Simulation summary

We ran DFT-PBEsol on tetragonal Pb3SeTe2 (space group No. 139) and found that its median ħω of optical transitions is 1.975 eV. When monoclinic FeSbTe (space group No. 14) (+2.25% [100] uniaxial strain) is calculated with PET-OMAD-S (machine-learned potential), the strain energy is 5.377 meV per atom and the σ (uniaxial, tension positive) is 3.850 GPa.